Task: estimate the dielectric-dependent range-separated hybrid r2SCAN result for an adatom of Pt on free-standing monolayer PdSe2 (pentagonal) (remark: such values missed their lab check).
Answer: transition level above valence band (-1/-2) 2.97 eV, transition level below conduction band (-1/-2) -0.17 eV and transition level relative to the vacuum level (-1/-2) -3.33 eV